CoSbO2I in P21/m; r2SCAN+U+rVV10; hole effective mass along b: 0.53 m_e; hole effective mass at 16° from the c axis: 2.1 m_e; hole effective mass at 16 degrees from the direction perpendicular to the bc plane: 4.4 m_e
Tl3CeU2Se6 in C2/m; r2SCAN+rVV10; effective hole mass parallel to a: 1.5 m_e; hole effective mass along b: 3.5 m_e
BaV(PO4)2 in P-1; r2SCAN+U; hole effective mass at 12° from [1−10]: 2.3 m_e; hole effective mass at 12° from [011]: 12 m_e; hole effective mass at 23° from [11−1]: 17 m_e
Ba5Sb3O in #140; r2SCAN+rVV10; m_h* (ab plane): 0.85 m_e; hole effective mass along the c axis: 17 m_e
IrBrCl2 in #8; r2SCAN+rVV10; hole effective mass along b: 1.8 m_e; hole effective mass at 16° from [10−1]: 2.0 m_e; hole effective mass at 19° from [101]: 4.8 m_e
Ca3Ni3PdO8 in R-3m; r2SCAN+U; m_h* (ab plane): 1.9 m_e
MnGe4Se5 in #79; r2SCAN meta-GGA; m_h* (ab plane): 0.24 m_e; hole effective mass along the c axis: 0.87 m_e
BaZn3V2O8(OH)2 in R-3m; r2SCAN meta-GGA; m_h* (ab plane): 1.9 m_e; hole effective mass along the c axis: 16 m_e
Tl2ZrSeS2 in #11; r2SCAN+rVV10; hole effective mass at 20° from [10−1]: 0.18 m_e; hole effective mass along b: 0.98 m_e; hole effective mass at 3° from [101]: 1.0 m_e
RbNdTa2O7 in P4/mmm; r2SCAN meta-GGA; m_h* (ab plane): 1.9 m_e
BiCmTe3 in #160; r2SCAN+rVV10; m_h* (ab plane): 0.59 m_e; hole effective mass along the c axis: 0.98 m_e
CuSeF6 in #2; r2SCAN meta-GGA; m_h* (9° from b*): 0.68 m_e; hole effective mass at 12° from [101]: 2.1 m_e; hole effective mass at 5° from [10−1]: 3.7 m_e
Ra2HgO2Br2 in #12; r2SCAN+rVV10; effective mass of holes at 10° to the a-axis: 3.2 m_e; hole effective mass along b: 5.2 m_e; hole effective mass at 10 degrees from the direction perpendicular to the ab plane: 18 m_e
PbCeF6 in #13; r2SCAN meta-GGA; effective mass of holes at 15° to the a-axis: 0.90 m_e; hole effective mass along b: 1.3 m_e; hole effective mass at 15 degrees from the direction perpendicular to the ab plane: 3.8 m_e
MnInPaO6 in #149; r2SCAN+U; m_h* (ab plane): 3.4 m_e; hole effective mass along the c axis: 1.7 m_e
K3Na2TlBr6 in #12; r2SCAN+rVV10; hole effective mass at 4° from the c axis: 1.1 m_e; hole effective mass along b: 4.0 m_e; hole effective mass at 4 degrees from the direction perpendicular to the bc plane: 21 m_e
CaZnMnF6 in #163; r2SCAN+U; m_h* (ab plane): 22 m_e
BaZrN2 in #129; r2SCAN meta-GGA; m_h* (ab plane): 0.42 m_e; hole effective mass along the c axis: 4.7 m_e
hexagonal RbMnCl3 in #194; r2SCAN+U+rVV10; m_h* (ab plane): 4.3 m_e; hole effective mass along the c axis: 32 m_e
RbNa2LiF4 in Cmcm; r2SCAN meta-GGA; effective hole mass parallel to a: 6.7 m_e; hole effective mass along the c axis: 25 m_e; hole effective mass along b: 48 m_e
Rh(SH)S in #160; r2SCAN+rVV10; m_h* (ab plane): 1.2 m_e; hole effective mass along the c axis: 1.9 m_e
BeGa2I4 in #8; r2SCAN+rVV10; effective mass of holes at 2° to the a-axis: 0.47 m_e; hole effective mass along b: 0.98 m_e; hole effective mass at 2 degrees from the direction perpendicular to the ab plane: 2.0 m_e
CsKLi4Sb2 in Pmm2; r2SCAN+rVV10; effective hole mass parallel to a: 0.20 m_e; hole effective mass along b: 0.75 m_e; hole effective mass along the c axis: 17 m_e
C17H16O2S in #2; r2SCAN+rVV10; effective mass of holes at 17° to the a-axis: 11 m_e
C16H16N4O4 in #2; r2SCAN+rVV10; hole effective mass at 13° from [11−1]: 3.6 m_e; hole effective mass at 17° from [101]: 4.8 m_e; hole effective mass at 19° from [1−1−1]: 26 m_e
InS in R-3m; r2SCAN+rVV10; m_h* (ab plane): 2.1 m_e; hole effective mass along the c axis: 0.16 m_e
Li6AtBr5 in C2/m; r2SCAN meta-GGA; hole effective mass at 2° from [101]: 0.43 m_e; effective hole mass m_h parallel to [10−1]: 2.4 m_e; hole effective mass along b: 5.1 m_e
SrAg2SnSeS3 in #1; r2SCAN+rVV10; hole effective mass at 7 degrees from the direction perpendicular to the ab plane: 0.31 m_e; hole effective mass at 7° from [1−10]: 0.35 m_e; hole effective mass at 4° from [110]: 1.0 m_e
Sb2SeSI2 in Pm; r2SCAN+rVV10; effective mass of holes at 8° to the a-axis: 0.36 m_e; hole effective mass along b: 1.4 m_e; hole effective mass at 8 degrees from the direction perpendicular to the ab plane: 2.4 m_e
Fe2IrCl8 in #8; r2SCAN+U+rVV10; hole effective mass along b: 23 m_e; hole effective mass along the c axis: 24 m_e
RbSrInBr6 in P-31c; r2SCAN+rVV10; m_h* (ab plane): 24 m_e; hole effective mass along the c axis: 4.7 m_e
tetragonal GeO2; r2SCAN meta-GGA; m_h* (ab plane): 1.2 m_e; hole effective mass along the c axis: 1.9 m_e